Compound  Space group  System  Method  Remark  Result
hcp Ru(11-20) under a thin melt-quenched SiO2 layer deposited with about 4 extra O atoms per nm²  -  layer of 41 atoms per nm², mean of 2 samples, 80 Å² surface cell  r2SCAN + Boltzmann transport  this method missed its lab check; a learned potential made the layer  diffuse scattering fraction 1 - p (0 for specular scattering) 0.831; current-direction-averaged slope of film resistivity versus inverse thickness per surface, thick-film limit 6.40 μΩ cm nm; one surface's contribution to (ρ − ρ0)d in a thick film with current along [0001] 3.32 μΩ cm nm; one surface's contribution to (ρ − ρ0)d in a thick film with current along [1-100] 9.48 μΩ cm nm
tetragonal TiPbO3  P4mm  point defect C(Pb)  DD-RSH-CAM  this charge state isn't settled  nearest-neighbour C–O distance, charge state +2 1.26 angstrom; carbon displacement from the lattice site in the +2 charge state 1.54 angstrom; nearest-neighbour C–O distance, charge state -2 1.24 angstrom; carbon displacement from the lattice site in the -2 charge state 2.48 angstrom
gas-phase reaction CoCp2 + Si(NH2)4 → Co(NHSi(NH2)3)Cp + CpH  -  second reactant: a molecular model of an amino group; surface modeled: silicon nitride  r2SCAN-D4//ωB97X-D3(BJ)  not checked against measurements; the saddle lies below the separated products; another of the model's groups binds in the highest saddle, which may lie too low  activation enthalpy at 298 K relative to the separated reactants on the doublet surface 101.0 kJ mol⁻¹
Ru(cyclo-CCHCHCHCH)(C2H5)(CO)2(ads) on Ru(10-11)  -  -  rev-vdW-DF2  a ligand is bound by another atom than usual; a pose with a barely broken bond is lower; some starts fell apart, so it may be short-lived  maximum C–O bond distance in the adsorbate 1.25 angstrom
reaction chd* → cyclo[CH2CHCHCHCHCH]* + H* on Ir(111) precovered with 11.6 F per nm²  -  1.03 nm² cell, chd: 1,3-cyclohexadiene  harmonic transition-state theory on r2SCAN+rVV10//rev-vdW-DF2  the same calculation in rev-vdW-DF2 missed its lab check on clean surfaces' barriers; any barrier to entering the layer is left out; may be too fast, as any rise to the separated fragments isn't counted  log10 of the reactive sticking coefficient at 300 °C, neglecting site blocking by the layer 0.0
In-Ga-Zn oxide (amorphous, 10:1:1 metal atomic ratio)  -  O atom (bonded to 3 In; 2.85 Å from the defect) at an O vacancy holding one H (charge -1; as H on metal; the missing O was bonded to 3 In; nearest metals In at 2.1 Å, In at 2.1 Å, In at 3.1 Å, In at 3.6 Å and Ga at 3.7 Å)  r2SCAN  such values missed their lab check; a learned potential made the glass; it may ionize in a larger cell; metals trap two of the electrons, and in HSE06 such forms are almost never as stable as charge +1; includes a lasting rearrangement of the glass  C_Q (e²qQ/h) of ¹⁷O 5.57 MHz; EFG asymmetry parameter η 0.28
an isolated pair of neutral C and V atoms  -  lowest electronic state found, relative to the separate atoms  scalar-relativistic MP2  not checked against measurements  interaction energy at a separation of 0.8 Å 55.22 eV; interaction energy at a separation of 0.9 Å 29.34 eV; interaction energy at a separation of 1 Å 14.15 eV; interaction energy at a separation of 1.1 Å 5.566 eV; interaction energy at a separation of 1.2 Å 0.553 eV; interaction energy at a separation of 1.3 Å -2.363 eV
AlTiAu2  Fm-3m  r2SCAN lattice parameters and atomic positions  r2SCAN+SOC + Boltzmann transport with a constant mean free path  the same calculation in r2SCAN missed its lab check; the lattice has imaginary phonons at 295 K in one or more functionals  295 K ordinary Hall coeff. (low field, − for electrons, + for holes) -3.88 ×10⁻¹⁰ m³/C